When a neutral Sc vacancy (site 2 of 3) in Sc5AlN6 (P2/m) (24-atom cell) is calculated with revPBE (remark: doubtful), the total spin magnetic moment of the cell is 1.004 Bohr magnetons.
We ran HSE06 on a neutral Sb vacancy (next to 4 Ga) in Ga2AlSb3 (I-4m2) (under -1% of biaxial strain in the (001) plane, 30-atom cell) (remark: doubtful: the k-mesh, or the interpolation on it, may be too coarse) and found that its total spin magnetic moment of the cell is 1 Bohr magnetons and its max. atomic spin moment ms is 0.063 Bohr magnetons.
We ran PBE+D3(BJ) on a neutral Al vacancy in GaAlP2 (I-42d) (32-atom cell) (remark: doubtful) and found that its total spin magnetic moment of the cell is 0.056 Bohr magnetons and its max. atomic spin moment ms is 0.010 Bohr magnetons.
When I-site Se (Se_I) (3-fold site) in orthorhombic BaI2 (dopant: Se, 12.5%) is calculated with r2SCAN+D3(BJ), the total spin magnetic moment of the cell is 1 Bohr magnetons and the max. atomic spin moment ms is 0.338 Bohr magnetons.
We ran r2SCAN on Ti-site In (In_Ti) in BaO6SrTi2 (Amm2, orthorhombic) (1/6 substitution) (remark: doubtful: the moment doesn't fit the electron count, so bands are partly filled on this k-mesh) and found that its total spin magnetic moment of the cell is 0.535 Bohr magnetons and its max. atomic spin moment ms is 0.047 Bohr magnetons.
When C-site B (B_C) (site 1 of 5) in C5Si3Ti2 (Cm, monoclinic) (1/15 substitution) is calculated with PBEsol, the total spin magnetic moment of the cell is 1 Bohr magnetons and the max. atomic spin moment ms is 0.211 Bohr magnetons.
When Sn-site vanadium in O3SnSr (R-3, rhombohedral) (1/6 substitution) is calculated with PBEsol, the total spin magnetic moment of the cell is 1 Bohr magnetons and the max. atomic spin moment ms is 0.913 Bohr magnetons.
We ran rVV10 on Br-site Te (Te_Br) in ordered NaBr0.75Cl0.25 (Pm-3m, cubic) (dopant: Te, 16.7%) and found that its total spin magnetic moment of the cell is 1 Bohr magnetons and its max. atomic spin moment ms is 0.391 Bohr magnetons.
We ran LDA on a neutral Li vacancy defect (Vac_Li) in FLi (supercell size: 32 atoms) and found that its total spin magnetic moment of the cell is 1 Bohr magnetons and its max. atomic spin moment ms is 0.064 Bohr magnetons.
We ran SCAN on neutral Li at an interstitial site (Li_i) in ordered Sc0.75In0.25N (Pmmm, orthorhombic) (supercell size: 32 atoms) (remark: doubtful) and found that its total spin magnetic moment of the cell is 0.001 Bohr magnetons and its max. atomic spin moment ms is 0.000 Bohr magnetons.
When a neutral Al vacancy (site 3 of 3) in Al3BAs4 (R3m) (32-atom cell) is calculated with PBEsol (remark: doubtful), the total spin magnetic moment of the cell is 0.174 Bohr magnetons and the max. atomic spin moment ms is 0.020 Bohr magnetons.
We ran PBEsol on a neutral Li vacancy in ferroelectric LiTaO3 (R3c) (40-atom cell) and found that its total spin magnetic moment of the cell is 0.999 Bohr magnetons and its max. atomic spin moment ms is 0.106 Bohr magnetons.
We ran mBJ on N-site S (S_N) (next to 3 Si) in ordered Sn1.5Si1.5N4 (P-6, hexagonal) (1/16 substitution) (remark: doubtful) and found that its total spin magnetic moment of the cell is 0.193 Bohr magnetons and its max. atomic spin moment ms is 0.011 Bohr magnetons.
We ran PBE on a neutral Zn vacancy defect (Vac_Zn) (site 1 of 3) in ordered Mg0.375Zn0.625Te (Pmm2, orthorhombic) (supercell size: 32 atoms) (remark: doubtful) and found that its total spin magnetic moment of the cell is 0.431 Bohr magnetons and its max. atomic spin moment ms is 0.101 Bohr magnetons.
We ran revTPSS on B-site Si (Si_B) in B2CaO6Pt (R-3, rhombohedral) (dopant: Si, 25%) (remark: doubtful: the moment doesn't fit the electron count, so bands are partly filled on this k-mesh) and found that its total spin magnetic moment of the cell is 0.826 Bohr magnetons and its max. atomic spin moment ms is 0.512 Bohr magnetons.
When S-site P (P_S) (site 3 of 4) in Mo3S4Te4W (P3m1, trigonal) (1/16 substitution) is calculated with rVV10 (remark: doubtful), the total spin magnetic moment of the cell is 0.248 Bohr magnetons and the max. atomic spin moment ms is 0.034 Bohr magnetons.
When I-site S (S_I) in F4IK (Fmmm, orthorhombic) (1/4 substitution) is calculated with AM05, the total spin magnetic moment of the cell is 1 Bohr magnetons and the max. atomic spin moment ms is 0.424 Bohr magnetons.
We ran PBE+D3(BJ) on S-site As (As_S) (next to 3 Pt) in PtS4Sn (P-3m1, trigonal) (1/16 substitution) (remark: doubtful) and found that its total spin magnetic moment of the cell is 0.125 Bohr magnetons and its max. atomic spin moment ms is 0.023 Bohr magnetons.
We ran LAK on O-site F (F_O) (site 1 of 3) in GeO6Te2 (P21/c, monoclinic) (dopant: F, 8.33%) and found that its total spin magnetic moment of the cell is 1 Bohr magnetons and its max. atomic spin moment ms is 0.490 Bohr magnetons.
We ran r2SCAN on Zr substituting for Bi in K2BiNbO6 (Fm-3m) (1 in 4) (remark: doubtful) and found that its total spin magnetic moment of the cell is 0.328 Bohr magnetons and its max. atomic spin moment ms is 0.027 Bohr magnetons.
When neutral H at an interstitial site (H_i) in cubic AlF3 (supercell size: 32 atoms) is calculated with PBEsol+D3(BJ), the total spin magnetic moment of the cell is 1 Bohr magnetons and the max. atomic spin moment ms is 0.794 Bohr magnetons.
When N substituting for O (next to 2 Si and 1 Ti) in TiSiO4 (P2/c) (4.17% N) is calculated with PBEsol, the total spin magnetic moment of the cell is 1 Bohr magnetons and the max. atomic spin moment ms is 0.528 Bohr magnetons.
When a neutral Cl vacancy defect (Vac_Cl) (5-fold site) in Cl8MnNa6 (Fm-3m, cubic) (supercell size: 30 atoms) is calculated with r2SCAN+rVV10, the total spin magnetic moment of the cell is 9 Bohr magnetons and the max. atomic spin moment ms is 4.461 Bohr magnetons.
When Mo substituting for Nb in TiNbCo4 (F-43m) (1 in 4) is calculated with revPBE (remark: doubtful), the total spin magnetic moment of the cell is 5.749 Bohr magnetons.
We ran LDA on a neutral Ga vacancy defect (Vac_Ga) (next to 1 N and 3 P) in AlGaNP (P3m1, trigonal) (biaxially strained by -1% in the (0001) plane (ordered-cell indices), supercell of 32 atoms) (remark: doubtful: the moment doesn't fit the electron count, so bands are partly filled on this k-mesh) and found that its total spin magnetic moment of the cell is 0.554 Bohr magnetons and its max. atomic spin moment ms is 0.062 Bohr magnetons.
When Sb-site Ti (Ti_Sb) in tetradymite-type Sb2SeTe2 (dopant: Ti, 7.14%) is calculated with PBE+D3(BJ) (remark: doubtful: the moment doesn't fit the electron count, so bands are partly filled on this k-mesh), the total spin magnetic moment of the cell is 0.750 Bohr magnetons and the max. atomic spin moment ms is 0.591 Bohr magnetons.
We ran PBE on O-site Cl (Cl_O) (site 1 of 6) in Ba3O16P4Sr3 (C2/m, monoclinic) (1/16 substitution) and found that its total spin magnetic moment of the cell is 1 Bohr magnetons and its max. atomic spin moment ms is 0.273 Bohr magnetons.
We ran PBE+D3(BJ) on a neutral B vacancy defect (Vac_B) in BC7Cs (Amm2, orthorhombic) (supercell size: 36 atoms) and found that its total spin magnetic moment of the cell is 1 Bohr magnetons and its max. atomic spin moment ms is 0.220 Bohr magnetons.
When Sb-site Ge (Ge_Sb) in Al4As2PSb (R3m, rhombohedral) (1/4 substitution) is calculated with HSE06 (remark: doubtful), the total spin magnetic moment of the cell is 0.000 Bohr magnetons and the max. atomic spin moment ms is 0.000 Bohr magnetons.
We ran PBE on Al substituting for Zn in CdZnSeTe (R3m) (25% Al) (remark: doubtful) and found that its total spin magnetic moment of the cell is 0.141 Bohr magnetons and its max. atomic spin moment ms is 0.013 Bohr magnetons.
When Si-site Sb (Sb_Si) (site 5 of 5) in ordered Ge0.5Si2.5N4 (Pm, monoclinic) (dopant: Sb, 20%) is calculated with optB88-vdW (remark: doubtful: the moment doesn't fit the electron count, so bands are partly filled on this k-mesh), the total spin magnetic moment of the cell is 0.891 Bohr magnetons and the max. atomic spin moment ms is 0.280 Bohr magnetons.
We ran LDA on Co-site Al (Al_Co) (site 3 of 6) in Co3Zn2 (P3m1, trigonal) (dopant: Al, 16.7%) (remark: doubtful) and found that its total spin magnetic moment of the cell is 5.169 Bohr magnetons.